Calculated properties

vdW-DF-cx gives tetradymite (Bi2Te2S) a formation energy of -0.30 eV/atom. r²SCAN predicts that BaLaTe4 (space group Pmma) has a formation energy of -1.47 eV/atom. HSE06 gives In2Zn2O5 (space group R3m) a formation energy of -1.51 eV/atom. r²SCAN+D4 gives BiHf (space group P4/nmm) a formation energy of -0.24 eV/atom. r²SCAN predicts that Fe2Y5Te2 (space group Cmcm) (spin polarization neglected) has a formation energy of -0.49 eV/atom. r²SCAN+U gives inverse spinel Ga2CuO4 (space group Imma) a formation energy of -1.77 eV/atom. Measurements on Ga2CuO4 (Fd-3m) find a formation enthalpy of -1228 kJ/mol (298 K). r²SCAN predicts that SiTe (space group Cmc2_1) has a formation energy of -0.03 eV/atom. r²SCAN predicts that h-InMnO3 (space group P6_3cm) has a formation energy of -1.97 eV/atom. HSE06 predicts that TiAg2TeO6 (space group R3) has a formation energy of -1.37 eV/atom. HSE06 predicts that SrBi2Nb2O9 (space group Cmc21) has a formation energy of -2.32 eV/atom. r²SCAN predicts that Au5Cr (space group Cmmm) has a formation energy of -0.06 eV/atom. r²SCAN predicts that SnIn2ZnN4 (space group I-42m) has a formation energy of -0.07 eV/atom. r²SCAN+U gives TaMoO4 (space group Cmmm) a formation energy of -2.69 eV/atom. GGA-PBEsol predicts that alpha-Zr5Si4 has a formation energy of -0.98 eV/atom. Measurements on it find a formation enthalpy of -195.3 kcal/mol (298 K). r²SCAN gives PtLaGe (space group I4_1md) a formation energy of -1.21 eV/atom. r²SCAN predicts that Pd4KSe2 (space group Cmmm) has a formation energy of -0.49 eV/atom. r²SCAN gives Zr16InLu15O56 (space group C2) a formation energy of -3.62 eV/atom. r²SCAN+rVV10 predicts that InLi3 (space group Fm-3m) has a formation energy of -0.27 eV/atom. r²SCANh gives PbZn15Si8O32 (space group P1) a formation energy of -2.25 eV/atom. r²SCAN gives NbCoLaCaO6 (space group Pc) a formation energy of -2.94 eV/atom. r²SCAN predicts that IrTi16Hf7O48 (space group P1) has a formation energy of -3.32 eV/atom. r²SCAN predicts that Mn4ZnS8 (space group R-3m) has a formation energy of -0.80 eV/atom. r²SCAN+U predicts that Cu2Sr4O7 (space group C2/m) has a formation energy of -2.21 eV/atom. r²SCAN+U gives Mg8Cu15GeO32 (space group C2/m) a formation energy of -1.30 eV/atom. r²SCAN predicts that Mg2ThSi2 (space group P4/mmm) has a formation energy of -0.45 eV/atom. r²SCAN+rVV10 predicts that Zn2CdMgTe4 (space group I-4) has a formation energy of -0.64 eV/atom. r²SCAN predicts that NiFe64Si63 (space group Pm-3m) has a formation energy of -0.27 eV/atom. r²SCAN predicts that YAl3C3 (space group P63/mmc) has a formation energy of -0.43 eV/atom. r²SCAN gives Ga2RuCe (space group P2_1/m) a formation energy of -0.67 eV/atom. r²SCAN+U predicts that Ti2MgCaO6 (space group R3) has a formation energy of -3.32 eV/atom. r²SCAN predicts that HoGa3 (space group P63/mmc) has a formation energy of -0.56 eV/atom. r²SCAN gives CePt2B (space group P6222) a formation energy of -0.98 eV/atom.